DFT results

crystal, symmetry, case, functional, remark, result
monoclinic WSnAl₂O₈, "Cm, monoclinic", -, r2SCAN0, -, theoretical widest band gap in the vicinity of the Fermi level 4.468 eV; theoretical energy gap between occupied and unoccupied states 4.468 eV
Al, -, "(10-11) film, about 11 Å thick", BEEF-vdW, -, work function φ 4.31 eV
tetragonal In₃ZnSr₄, "P4/mmm, tetragonal", -, MACE-MPA-0 (machine-learned potential), -, lowest zone-center optical phonon frequency (negative if imaginary) 42.48 cm-1
GdAu2Si2, I4/mmm, "(100) surface, 6.3 Å film", HSE12s, -, theoretical E_gap 0.00 eV
Ti6Ga2O, Fm-3m, "(111) surface, 9.3 Å film", SG4, -, work function φ 4.25 eV
trigonal Sr₂CN₂F₂, "P-3m1, trigonal", "(11-20)-oriented surface, 10.0 Å thin film", GAM, doubtful: it includes the strain energy of another functional's geometry, surface energy per unit area 0.58 J m⁻²
Y2FeC2, C2/m, -, PBEsol, -, magnetization M 0.12 μB per atom
tetragonal Zn₂Hg₂MgTe₅, "I-4m2, tetragonal", -, PET-OMat-S (machine-learned potential), -, elastic tensor component C44 21.98 GPa; Poisson's ratio νH in the Hill approximation 0.311; vL (polycrystal) 3.098 km/s; vt (polycrystal) 1.623 km/s; θD^el 167.8 K
tetragonal AgPdSc₂, "P4/mmm, tetragonal", "(110)-oriented surface, 14.1 Å thin film", HSE06, "doubtful: the k-mesh, or the interpolation on it, may be too coarse", density of states N(E) averaged over approximately EF ± 0.2 eV 0.594 states/eV per atom
orthorhombic SnGaAg₂Sr, "Imm2, orthorhombic", "neutral Sr vacancy defect, 25-site supercell, all Δμ = 0 relative to the elemental phases", PBEsol, -, ΔEf 3.15 eV
monoclinic Ni₃Si₄, "C2/m, monoclinic", "(001)-oriented surface, 4.5 Å thin film", r2SCAN+rVV10, -, theoretical E_gap 0.00 eV
MgZn2WO6, R3, "neutral W vacancy, 40-atom cell, from the pure elements", r2SCAN+D3(BJ)-ATM, -, ΔEf 17.20 eV